First-principles data

| Crystal | Space group | Theory | ΔEf [eV/atom] |
|---|---|---|---|
| AmTaO₂N | Ama2 | r²SCAN | -2.57 |
| KLi₂SbI₆ | R3̄ | r2SCAN+rVV10 | -1.01 |
| CaPdZn₃ | Cmcm | r²SCAN | -0.41 |
| Cs₃Rb₂NpF₉ | P3̄m1 | r2SCAN+U | -3.27 |
| CaCuSn₃ | Cmmm | r²SCAN | -0.30 |
| Ni₇RhPt₂ | P1̄ | r²SCAN | -0.05 |
| AcCrO₄Cl | C2/m | r²SCAN | -2.60 |
| LiLaMg2Ge2 | P-3m1 | r²SCAN | -0.64 |